DFT results

gaseous TeBr4⁻, doublet, anion of: tellurium tetrabromide
functional: ωB97X-D3(BJ)
Te(center)–Br(ligand) distance: 2.625 angstrom
minimum bond angle θ(Br–Te–Br): 88 degrees
largest ∠Br–Te–Br: 162 degrees